DFT results

Ag1 Nb3 O8 (C2/c, monoclinic) was studied in DFT-HSE06, where its mean distance from the Ag site to its 6 nearest neighbours equals 2.482 Å.
Ag1 As2 In1 (P2/m, monoclinic) was studied in DFT-r2SCAN, where its mean distance from the Ag site to its 6 nearest neighbours equals 2.774 Å.
AgMnO2 (P2/c) was studied in DFT-PBEsol, where its mean distance from the Ag site to its 6 nearest neighbours equals 2.703 Å.
Within DFT-r2SCAN, Ag2 La1 Se4 Y1 (P2/m, monoclinic) is found to have a mean distance from the Ag site to its 6 nearest neighbours of 2.931 Å.
Within DFT-PBEsol, Ag1 Au1 Cl1 I1 (Cm, monoclinic) is found to have a mean distance from the Ag site to its 6 nearest neighbours of 2.996 Å.